compound; space group; functional; result
rhombohedral LiSSeY; R3m, #160; DFT (r2SCAN); r2SCAN band gap before spin-orbit correction 2.20 eV
rhombohedral Cu₂NiY; R3m, #160; DFT (r2SCAN); "reflectance at 450 nm 58 %; reflectance at 550 nm 58 %; reflectance at 633 nm 64 %; reflectance at 650 nm 64 %"
tetragonal AlAu₅Mn; P4/mmm, #123; DFT (r2SCAN); "elastic stiffness constant C11 163 GPa; elastic stiffness constant C12 102 GPa; elastic stiffness constant C13 119 GPa; elastic stiffness constant C33 161 GPa; elastic stiffness constant C44 44.8 GPa; elastic stiffness constant C66 17.0 GPa"
orthorhombic SY₃Zn; Pnma, #62; r2SCAN+rVV10; "number of 4d electrons per yttrium atom in filled states 2.2; occupied Y 4d band center relative to the Fermi level -1.82 eV; number of 3d electrons per zinc atom in filled states 9.9; occupied Zn 3d band center relative to the Fermi level -7.02 eV; number of 3p electrons per sulfur atom in filled states 4.6; occupied S 3p band center relative to the Fermi level -5.15 eV"
tetragonal ClEu₂F₃; P-4m2, #115; DFT (r2SCAN); "electron mass m* in the basal (ab) plane 0.49 mₑ; electron mass parallel to the c-axis 0.53 mₑ"
Cs2PtF6; Fm-3m; DFT (r2SCAN); CBM effective mass 3.80 mₑ
monoclinic Cl₅HgMnNa; C2/c, #15; r2SCAN+U+rVV10; "Néel temperature 4.8 K; molecular-field ordering temperature 6.7 K; Weiss constant θ -6.7 K; bandwidth of spin-wave excitations 0.81 meV; fastest spin-wave speed 0.51 km s⁻¹; minimum spin-wave velocity 0.18 km s⁻¹"
tetragonal InMg₃Ni₄; P4/mmm, #123; DFT (r2SCAN); "unscreened Drude ħω_p 5.72 eV; smallest principal Drude plasma energy ħω_p 5.51 eV; lowest plasmon excitation energy 14.03 eV; −Re(ε)/Im(ε) at a wavelength of 633 nm 0.55; solar absorptance of an opaque sample 37 %; visible transmittance T_vis at a film thickness of 10 nm 40 %"